First-principles data

Formula	Method	Remark	W-O distance in the transition state (breaking bond) [Å]	O-H distance in the transition state (forming bond) [Å]	Magnitude of the transition state's imaginary frequency (rigid slab) [cm-1]	Net Bader charge on the adsorbate in the transition state [e]	Zero-point correction to the forward barrier [eV]
reaction WO(OH)Cl<sub>2</sub>* + H* → WOCl<sub>2</sub>* + H<sub>2</sub>O* on Si-terminated tetragonal WSi<sub>2</sub>(112)	rev-vdW-DF2	the saddle is only one stage's, and another may be higher; DFT didn't follow the whole path	3.52	0.98	69	-0.84	0.03